Calculated properties

unsupported (100) nanosheet comprising 6 cationic layers of antipolar Pbca-HfO2, indexed in a 10.0 × 5.2 × 5.0 Å basis, double-sided HCl adsorption, 2 per side per 26 Å² cell; r2SCAN on r2SCAN+rVV10 geometries (remark: not checked against measurements; the bare film is only metastable); energy change from the bare film (per HCl taken up, negative if favorable) -1.874 eV
freestanding (011)-oriented Hf0.5Zr0.5O2 thin film 8 cation layers thick, cut from the ferroelectric orthorhombic Pca2_1 phase, Ps along c, interleaved Hf and Zr atomic layers, double-sided H2O adsorption, 1 per side per 37 Å² cell; r2SCAN+rVV10 (remark: this method missed its lab check; includes the effect of the field from its faces' net charge; the bare film is only metastable; it may have no barrier to the lower form; only metastable); energy change from the bare film (per H2O taken up, negative if favorable) -2.055 eV
unsupported (100) nanosheet comprising 6 cationic layers of antipolar Pbca-ZrO2, indexed in a 10.1 × 5.3 × 5.1 Å basis, double-sided H2O adsorption, 4 per side per 27 Å² cell; PBEsol on r2SCAN+rVV10 geometries (remark: the same calculation in r2SCAN+rVV10 missed its lab check; the bare film is only metastable); energy change from the bare film (per H2O taken up, negative if favorable) -1.157 eV